A Zn atom (bonded to 4 O at 1.95 to 2.01 Å) in non-crystalline In-Zn oxide of metal composition In:Zn = 1:1 (defect-free, quenched sample 2) was studied in HSE06 on r²SCAN geometries (remark: such values missed their lab check; a learned potential made the glass), where its C_Q(⁶⁷Zn) equals 33.7 MHz.
cyclo-CCCH$_{2}$CH$_{2}$CHCHCHCH$_{2}$ adsorbed on Rh(211) was studied in r²SCAN+rVV10//rev-vdW-DF2 (remark: the same calculation in rev-vdW-DF2 missed its lab check; the slab's lower magnetic state isn't used), where its formation energy referenced to gas-phase CH$_{4}$ and H$_{2}$ equals 6.68 eV.
The reaction BuSH → SBu* + H* (by S-H scission, with the H going to the surface's O; BuSH = butanethiol) on (2×2) oxygen-covered Ru(0001) surface (¼ ML in threefold hcp sites) (1.01 nm² cell) was studied in RPBE//r²SCAN+rVV10 (remark: r2SCAN+rVV10 missed its lab check on barriers), where its ΔE‡ (from the adsorbed state) equals 0.58 eV and its E$_{TS}$ relative to the separated reactants equals 0.23 eV.
Within r²SCAN-D4//ωB97X-D3(BJ), the gas-phase dissociative ionization e⁻ + GeMe3(NEt2) → GeMe2(NEt2)⁺ + CH3 + 2 e⁻ (remark: not checked against measurements) is found to have a thermochemical threshold at 0 K of 8.60 eV.
An O atom (bonded to 2 In and 1 Zn; to 2 In and 2 Zn without the defect; 3.62 Å from the defect) at interstitial H (charge +1; as a hydroxyl; nearest metals Zn at 2.4 Å, Zn at 2.6 Å, In at 2.7 Å, Ga at 3.0 Å and In at 3.0 Å) in amorphous InGaZnO4 (cooled at 270 K/ps) was studied in HSE06 on r²SCAN geometries (remark: such values missed their lab check; a learned potential made the glass; includes a lasting rearrangement of the glass), where its ¹⁷O quadrupole coupling C_Q (eQV_zz/h) equals 5.22 MHz.
Within PBE0-D3(BJ)//ωB97X-D3(BJ), the dissociative attachment of a free electron to CH$_{2}$FI (gas phase, products CHFI⁻ and H) (remark: not checked against measurements) is found to have a thermochemical threshold at 0 K of 2.64 eV.
Within HSE06-D3(BJ)//r²SCAN+rVV10, the reaction N-H* + RuO4 → N-RuO3(OH)* on α-cristobalite SiO2(101) with 4.9 NH2 per nm² (1.63 nm² cell) (remark: not checked against measurements; the slab has a lower form; the surface is metastable, as it has a lower form) is found to have a ΔE, separated reactants → adsorbed products, annealed surface of 0.36 eV.
Within r²SCAN+rVV10, the reaction [C4H7O]* + Mo(PhEt)2 → [C4H7O]Mo(PhEt)* + PhEt (Mo(PhEt)2 = bis(ethylbenzene)molybdenum) at a full inhibitor layer of butanal (bound by butanal → C4H7O* + ½ H2; 4.0 per nm²) on bare W(110) (1.48 nm² cell) (remark: not checked against measurements) is found to have a final-state energy with products adsorbed, relative to reactants at infinite separation of 0.49 eV.